compound & system & method & remark & result \\
\hline
an O vacancy with added H near the interface of Al2O3 on GaN(0001) & 4.8 Å into the amorphous Al2O3 from interface 1, the Ga face, (0001), of GaN against Al2O3 & HSE06 & one site in one model & net spin moment (charge state -1) 0.00 μB; length of the H atom's shortest bond, to Al (charge state -1) 1.577 Å; intrinsic atomic orbital (IAO) charge of the H atom (charge state -1) -0.20 e \\
4H-SiC & pair made of nitrogen at an interstitial site and silicon-site phosphorus (N(i)–P(Si)), most stable geometry for each charge state & HSE06 & not checked against measurements & lowest principal value of the elastic dipole (positive if it expands the crystal) (charge 0) -1.9 eV; middle principal value of the elastic dipole (positive if it expands the crystal) (charge 0) 2.9 eV; highest principal value of the elastic dipole (positive if it expands the crystal) (charge 0) 33.7 eV \\
amorphous In-Ga-Zn oxide (In:Ga:Zn = 3:1:1) & In atom (neighbours O at 2.10, 2.16, 2.21, 2.33 and 2.41 Å; H at 1.93 Å; nearest metal Zn at 2.85 Å; 1.93 Å from the defect) at an O vacancy holding one H (charge 0; as H on metal; the missing O was bonded to 2 In and 1 Zn; nearest metals In at 1.9 Å, Zn at 2.0 Å, In at 2.5 Å, Ga at 3.3 Å and In at 3.5 Å) & r2SCAN & a learned potential made the glass; it may ionize in a larger cell; this form is never the stable one in HSE06 & net s spin on the atom (in its PAW sphere) 0.007 electrons; net p spin on the atom (in its PAW sphere) 0.007 electrons; net d spin on the atom (in its PAW sphere) 0.004 electrons \\
Mg diffusing along the Cu(111)/TiN(111) CSL interface (Ti termination) & periodic interface cell with 4:3 surface cells, 30° between the lattices, TiN strain -2.4% × -2.4% & RPBE & the same calculation in r2SCAN missed its lab check; an idealized interface & migration barrier of the pair of substitutional Mg and a vacancy on Cu sites (along [-101]) 0.60 eV; migration barrier of the pair of substitutional Mg and a vacancy on Cu sites (along [1-21]) 0.60 eV \\
amorphous HfO2 on amorphous InGaZnO4 & O atom (bonded to 1 H at 0.97 Å and 3 Hf at 2.21 to 2.41 Å; bonded to the added H; 2.9 Å into the amorphous HfO2 from the interface) at interstitial H (charge +1; 3.3 Å into the amorphous HfO2 from the interface) in a stack & HSE06 & one small model of the interface & intrinsic-atomic-orbital (IAO) charge of O (ground state) -0.76 e \\
beta-Si3N4 & pair made of silicon-site carbon and silicon-site aluminum (C(Si)–Al(Si)), total magnetization (μB): 1 for q = -2, 0 for q = -3 & HSE06 & the pair isn't bound at some charges; from an extrapolated curve; such barriers missed their lab check, and real ones can be far lower & classical capture barrier from the configuration-coordinate curves (hole capture at charge -3) 2.33 eV \\
hydroxylated Al2O3(0001) of the α phase, with 15.3 bridging OH groups per nm² & reaction O-H* + O-Zr(OH)3* → (O)2Zr(OH)2* + H2O (condensation; following O-H* + ZrCl4 → O-ZrCl3* + HCl and then O-ZrCl3* + H2O → O-ZrCl2(OH)* + HCl and then O-ZrCl2(OH)* + H2O → O-ZrCl(OH)2* + HCl and then O-ZrCl(OH)2* + H2O → O-Zr(OH)3* + HCl; the grafted Zr is bonded to one O and two OH of the surface), slab area 1.37 nm² per cell & RPBE//r2SCAN+rVV10 & not checked against measurements & activation barrier 0.75 eV; reverse barrier (from the adsorbed products) 0.41 eV; overall barrier (largest rise from any state to a later one, desorption included) 0.81 eV \\
BaTiO3 (perovskite, 8 f.u. cell, 1 Ce in place of Ti) & fully relaxed, R3m, pseudocubic setting, a ≤ b ≤ c & PBEsol & the same calculation in PBEsol on the r2SCAN+rVV10 structure missed its lab check & optical permittivity along a 5.61; optical permittivity along b 5.61; optical permittivity along c 5.61 \\
conversion of Ni(PF3)4(g) + SiH2I2(g) into NiSi(s) + 4 PF3(g) + 2 HI(g) & - & r2SCAN+rVV10//rev-vdW-DF2 & this method missed its lab check, putting depositions too far uphill & reaction free energy with each gas at 1 bar (200 °C) -0.27 eV \\
gas-phase ligand exchange between Ga(CH3)3 and SiCl(CH3)3 to form Ga(CH3)2Cl and Si(CH3)4 & - & ωB97M-V//ωB97X-D3(BJ) & - & Eckart tunneling factor at the highest transition state (100 °C) 1; Eckart tunneling factor at the highest transition state (200 °C) 1; Eckart tunneling factor at the highest transition state (300 °C) 1; Eckart tunneling factor at the highest transition state (400 °C) 1 \\
(100) surface of MgO, initially bare, where 5.7 O per nm² are each replaced by 2 F & recoil ejection of Mg from the surface, θ = 0° kick along the outward normal to Mg, anchored by 1 Mg-O and 4 Mg-F bonds, 0.16 Å below the highest atom, 1.41 nm² cell, 0 K & HSE06 on r2SCAN geometries & not checked against measurements & frozen-atom removal energy (to take neutral Mg far away with every atom frozen) 12.48 eV \\
bare rutile SnO2(110) & ordered monolayer of the phosphonic acid C2H7O3P (R-PO(OH)2 → RPO3H* + H*, R = ethyl, H* on a surface anion), 4.66 molecules per nm², 2 per cell & rev-vdW-DF2 & this kind of calculation missed its lab check; sensitive to the slab's thickness; not every molecule is bonded to the surface & monolayer thickness (from the uncoated surface's top atom to the molecules', not counting H) 4.6 Å \\
clean Mo(110) & band of the N-H stretch of NH bonded to three Mo (one mode per cell) at the reacting site after the step NH2* → NH* + H* (earlier: NH2 is adsorbed alone), supercell cross-section 1.1 nm² & rev-vdW-DF2 & such values missed their lab check in r2SCAN+rVV10; the product may have lower forms & harmonic wavenumber 3349 cm-1 \\
CH(CH3)CH2CH2CH2CH2 ring adsorbed on Rh(100) & - & detailed balance with unit sticking on optB88-vdW//rev-vdW-DF2 & the same calculation in rev-vdW-DF2 missed its lab check on binding energies & log10 of the desorption rate constant in s⁻¹ (200 °C) 7.1; log10 of the desorption rate constant in s⁻¹ (300 °C) 8.7; log10 of the desorption rate constant in s⁻¹ (400 °C) 9.9 \\
ALD surface step RuOF4* + Zn* → RuOF3* + ZnF* on Ru(0001) with 15.7 nm⁻² of preadsorbed Zn & cell cross-section 1.02 nm^2 & rev-vdW-DF2 & this method missed its lab check on clean surfaces' barriers; an adsorbed state may be short-lived; the path may rise further; the barrier may be too low, as DFT didn't follow the whole path; a lower minimum lies just before the saddle; only an estimate, as no saddle converged; the top lies below the separated reactants or products & activation barrier from the separately adsorbed reactants -0.18 eV \\
adsorbate-free AlN(10-10) & ordered monolayer of the sulfonic acid C6H6O3S (R-SO3H → RSO3* + H*, R = phenyl, H* on a surface anion), areal density 3.24 nm⁻², 1-molecule supercell & rev-vdW-DF2 & not checked against measurements & reaction energy per molecule (from the uncoated surface and the gas, negative if favourable) -5.13 eV; reaction energy per area (from the uncoated surface and the gas, negative if favourable) -16.6 eV/nm² \\
amorphous SiO2 with 4.1 OH per nm² & F atom (in a molecule with no bond to the surface; bonded to Si; accepting an H bond from O) of intact adsorbed SiMe3F, coverage 0.69 per nm² & PBEsol ΔSCF on r2SCAN+rVV10 geometries & not checked against measurements; one small patch, and a learned potential made the glass; the surface is metastable, as it has a lower form & core-level F 1s binding-energy shift (relative to F bonded to Si in gaseous SiMe3F) -0.24 eV \\
reaction Co(CH2CHCH2)(CO)3* → Co(CH2CHCH2)(CO)2* + CO* on Si-terminated CoSi2(111) precovered with 2.7 N(CH3)2 per nm² & cell cross-section 1.49 nm^2 & r2SCAN+rVV10//rev-vdW-DF2 & the same calculation in rev-vdW-DF2 missed its lab check on clean surfaces' barriers; the path may rise further; only an estimate, as no saddle converged & activation barrier from the adsorbed reactant 0.34 eV \\
(110)-oriented CuCl surface & ligand transfer Cl* + HBr → Br* + HCl, which hands Br to a top Cu atom (originally bonded to 3 Cl), 1.60 nm^2 surface supercell & r2SCAN+rVV10 & the whole slab distorted, so it may not be the real surface & length of the new Br-Cu bond in the product 2.36 Å \\
thermal ALD of CuAl on Al/Cu-terminated η2-CuAl(001) (axes b < c < a) from Cu(hfac)(cod), then AlCl3, then H2 & doses: 10 Pa for 2 s then 100 Pa for 10 s then 100 Pa for 10 s, with 5 s purges, cod: 1,5-cyclooctadiene, hfac: hexafluoroacetylacetonate & a mean-field microkinetic model on rev-vdW-DF2 (worse than guessing on published processes) & this model missed its lab check; the precursor already loosens a ligand as it lands; the model has no sink for the precursor's carbon, so any that stays limits growth; saturation is unsure, as dense layers rebuild the surface; no growth of CuAl; that may be false, as this functional puts deposition too far uphill & net Al growth per cycle (400 °C) 0.00 atoms/nm²; net Cu growth per cycle (400 °C) 0.00 atoms/nm² \\
non-crystalline In-Zn oxide of metal composition In:Zn = 1:2 & In atom (bonded to 5 O at 2.02 to 2.26 Å), no defects, quench #5 & LAK on r2SCAN geometries & such values missed their lab check, which had only other elements; a learned potential made the glass; the sign means little, as η is near 1 & quadrupole coupling C_Q of ¹¹⁵In 248 MHz \\
the aqueous cleavage of the Ge-O bond of GeH(SiH3)2-OH (a cluster model of SiGe) by F⁻ & 3 further explicit waters, etchant at 1 mol/L, associative path & PBE0-D3(BJ)/SMD//B3LYP-D4 & this method missed its lab check; the change with temperature is unreliable; rough, as its top isn't a saddle & log10 of the Eyring rate per bond in s⁻¹ (80 °C, 1 mol/L of etchant) -2.0 \\
H interstitial in an amorphous In-Mg mixed oxide (In:Mg = 5:1 by moles of metal) & 145-atom supercell, sample 4 & HSE06 & a learned potential made the glass; the activation energy is too high, to judge by measurements on In-Ga-Zn oxides & long-range migration barrier from the deepest site (charge +1) 1.09 eV \\
ZB InP & indium-site carbon (C(In)), charge state -1, off-center C, free-carrier scattering neglected, defect concentration 1×10²⁰ cm⁻³ & HSE06 (partly with r2SCAN force constants) + T-matrix and Boltzmann transport & the same calculation in r2SCAN missed its lab check on dopants that give free carriers; the defect's scattering is probably a little low; rough, as its electronic state depends on the k-points & mean phonon-defect scattering rate (0.5 THz) 0.097 ns⁻¹; mean phonon-defect scattering rate (1 THz) 2.5 ns⁻¹; mean phonon-defect scattering rate (1.5 THz) 35 ns⁻¹; mean phonon-defect scattering rate (2 THz) 72 ns⁻¹; mean phonon-defect scattering rate (3 THz) 100 ns⁻¹ \\